1. CeB6 (space group Pm-3m), no spin: PBE K0 175 GPa [expt.: CeB6 (CsCl-type, Pm-3m): bulk modulus 168 GPa]
2. Mo2CaO7 (space group P-1, no. 2): r2SCAN E_form -2.43 eV atom⁻¹
3. BaTaNbO6 (space group P312): r2SCAN K0 95 GPa
4. Th2Ru9B6 (space group P6/mmm), no spin: r2SCAN E_form -0.40 eV atom⁻¹
5. VNb2EuN4 (space group P-3m1, no. 164): r2SCAN magnetization M 1.01 Bohr magnetons per atom
6. FeLiK2Cl6 (space group P21/c, no. 14): r2SCAN+U+rVV10 E_form -1.77 eV atom⁻¹
7. LuNa3O3 (space group P63/mmc, no. 194): r2SCAN E_form -2.17 eV atom⁻¹
8. Li6Mg4O7 (space group R-3m): PBEsol, fully quasi-harmonic fully quasi-harmonic average linear thermal expansivity at 300 K using the PBEsol functional 17.3 ppm/°C
9. H3OKBeF4 (space group P3, no. 143): r2SCAN+rVV10 atomic volume 11.1 A^3/atom
10. MnCsO2 (space group I-42d, no. 122): r2SCAN calculated density 4.87 g cm⁻³, energy relative to the most stable decomposition products 102 meV per atom, cohesive energy per atom 4.25 eV atom⁻¹, DOS at EF 0.33 per eV per atom
11. NbTa2B6 (space group P6/mmm, no. 191): r2SCAN magnetization M 0.00 Bohr magnetons per atom
12. LiH5TeO6 (space group P21, no. 4): r2SCAN+rVV10 calculated smallest valence-to-conduction band separation at the same k-point 4.21 eV